Computed values

Na3MnNbO5 [#2]
functional: r²SCAN+U
volume: 11.7 Å³ per atom

Mg2AlSi2N5 [#8], spin polarisation off
functional: DFT (r2SCAN)
volume: 10.6 Å³ per atom